fcc Al symmetric tilt Σ5 (210)/[001] GB with Pb solute (Al substitutional site, 2.9 Å off the boundary plane, 1 solute/0.89 nm²) was studied in r2SCAN meta-GGA (remark: this method missed its lab check), where its solute segregation energy, referenced to a substitutional site in bulk Al (negative values favour segregation) equals -0.25 eV.